- Mg<sub>2</sub>Zn<sub>2</sub>S<sub>3</sub>Te (Amm2), P = 3 GPa: GGA-PBEsol calculated E<sub>gap</sub> 1.00 eV
- LuBiO<sub>3</sub> (R-3), P = 2 GPa: r2SCAN meta-GGA cell parameter a 5.904 angstrom, c-axis length 14.46 angstrom, mass density 9.860 g cm⁻³, mean distance to the closest neighbouring atom 2.196 angstrom
- Cs<sub>2</sub>O<sub>8</sub>IBr (I-4m2): r2SCAN meta-GGA (remark: doubtful) directionally averaged hole effective mass (harmonic mean) 5.219 m_0
- Cs<sub>2</sub>SrZn<sub>2</sub>S<sub>4</sub> (C2/m): optB88-vdW atomic volume 28.2 A^3/atom
- Ca<sub>3</sub>AgAl<sub>3</sub>Sn<sub>2</sub> (P-62m): rSCAN (remark: doubtful: it includes the strain energy of another functional's geometry) formation energy from the elements -0.49 eV atom⁻¹
- Ag<sub>2</sub>HgGeS<sub>2</sub>TeSe (P1): r2SCAN meta-GGA atomic volume 25.8 A^3/atom
- MgBeHg<sub>2</sub>S<sub>4</sub> (I-42m): GGA-PBEsol conduction-band effective mass 0.15 m_0
- calcium tungstate (CaWO<sub>4</sub>) (I4<sub>1</sub>/amd): GGA-PBEsol speed of sound (shear waves, polycrystal) 2.253 km s⁻¹, Θ<sub>D</sub> (elastic) 305.7 K [lab value: CaWO4 (tetragonal, I41/a): transverse speed of sound = 2.465 km/s (295 K, Hill average of single-crystal elastic constants), Debye temperature = 349.5 K (293 K, from elastic constants, Hill average of measured adiabatic single-crystal elastic constants)]
- Ni<sub>2</sub>CuSn (I4/mmm), under biaxial strain of +2% in the (001) plane, other dimensions fixed: PET-MAD-S 1.6 (machine-learned potential) softest optical mode frequency at q = 0 (negative if unstable) 129.1 cm⁻¹
- V3Mo2 (R-3m), -1.5% uniaxial strain along [0001]: r2SCAN meta-GGA softest optical mode frequency at q = 0 (negative if unstable) 208.4 cm⁻¹
- RbScSbH (P3m1): DFT-LDA atomic volume 28.3 A^3/atom
- Na2ScBiS4 (P2/m): r2SCAN meta-GGA (remark: doubtful) directionally averaged hole effective mass (harmonic mean) 0.821 m_0
- MgCdZnS3 (R3m): GGA-PBEsol static dielectric constant 8.6
- Sn2PbGeSe8 (P2/m): HSE06 hybrid DFT calculated E<sub>gap</sub> 0.00 eV
- YCu<sub>5</sub>Te (P4/mmm): PET-OMat-S (machine-learned potential) formation energy from the elements 0.11 eV atom⁻¹
- W<sub>2</sub>Ga (Fmmm): GGA-PBEsol Γ-point frequency of the computational cell's topmost phonon branch 227.3 cm⁻¹
- ZrAuGa (F-43m): r2SCAN meta-GGA softest optical mode frequency at q = 0 (negative if unstable) 164.7 cm⁻¹, mean phonon thermal conductivity κ<sub>ph</sub> at a temperature of 300 K 15.43 W/m-K, directionally averaged lattice thermal conductivity at 300 K without isotope scattering 15.63 W/m-K
- In5AlAs6 (P-4m2): r2SCAN meta-GGA softest optical mode frequency at q = 0 (negative if unstable) 41.32 cm⁻¹, mean phonon thermal conductivity κ<sub>ph</sub> at a temperature of 300 K 16.14 W/m-K, in-plane (⊥ c) lattice thermal conductivity at 300 K 18.10 W/m-K, directionally averaged lattice thermal conductivity at 300 K without isotope scattering 16.17 W/m-K
- spinel MgTi<sub>2</sub>O<sub>4</sub>, uniaxial [001] strain of +2%: HSE06 hybrid DFT atomic volume 10.8 A^3/atom
- Hf<sub>2</sub>SnPtSe<sub>8</sub> (P2/m), +2.4% strain along [100], no Poisson relaxation: r2SCAN+rVV10 average DOS within approximately ±0.4 eV of the Fermi level 0.220 states/eV per atom, elastic strain energy 4.059 meV atom⁻¹, axial stress under uniaxial loading (tensile positive) 2.214 GPa
- AgBC4N4 (P-43m), -3% uniaxial strain along [001]: DFT-LDA atomic volume 17.9 A^3/atom
- MgZn<sub>3</sub>Se<sub>2</sub>Te<sub>2</sub> (P3m1), under biaxial strain of -3.6% in the (0001) plane, other dimensions fixed: vdW-DF2 elastic strain energy 24.05 meV atom⁻¹, average in-plane stress (tensile positive) -3.825 GPa
- B<sub>2</sub>NAs (R3m), at the lattice parameters of B<sub>2</sub>NP: r2SCAN meta-GGA (remark: without LO-TO splitting) highest phonon wavenumber at q = 0 (without LO–TO splitting) 1165 cm⁻¹
- cesium tantalate (CsTaO<sub>3</sub>) (Pm-3m): SCAN+rVV10 atomic volume 13.8 A^3/atom
- Ba<sub>4</sub>LiZn<sub>3</sub>Ge<sub>4</sub> (I-42m): PET-OMat-S (machine-learned potential) formation energy from the elements -0.48 eV atom⁻¹
- Fe<sub>2</sub>Ta<sub>2</sub>TeSe<sub>5</sub> (Pm): rVV10 (remark: not the ground state) average DOS within approximately ±0.4 eV of the Fermi level 0.606 states/eV per atom, spin polarization near the Fermi level 4.17 %, G<sub>Hill</sub> 20.93 GPa, aggregate Young's modulus Y (VRH) 52.66 GPa, Γ-point frequency of the computational cell's topmost phonon branch 284.2 cm⁻¹, maximum spin magnetic moment on a single atom 1.874 μB
- ZnIn2Se4 (P-42m): GGA-PBEsol directionally averaged hole effective mass (harmonic mean) 0.255 m_0, G<sub>Hill</sub> 20.21 GPa, aggregate Young's modulus Y (VRH) 51.59 GPa, c<sub>11</sub> 54.50 GPa, c<sub>12</sub> 30.26 GPa
- manganese disilicide (MnSi<sub>2</sub>) (P6<sub>2</sub>22): HSE06 hybrid DFT atomic volume 11.4 A^3/atom
- Cd<sub>2</sub>Zn<sub>4</sub>SeS<sub>5</sub> (P1), uniaxial [001] strain of +2%: GGA-PBEsol (remark: without LO-TO splitting) highest phonon wavenumber at q = 0 (without LO–TO splitting) 321 cm⁻¹
- Ti<sub>8</sub>CuAgZn<sub>2</sub> (I4/mmm): GGA-PBEsol atomic volume 15.7 A^3/atom
- Hf3Mo (Immm), on the lattice of Ti3Mo: r2SCAN+SOC calculated E<sub>gap</sub> 0.00 eV
- ZrSn<sub>2</sub>S<sub>5</sub>Se (P3m1), under biaxial strain of +1.6% in the (0001) plane, other dimensions fixed: rVV10 elastic strain energy 5.436 meV atom⁻¹, average in-plane stress (tensile positive) 2.188 GPa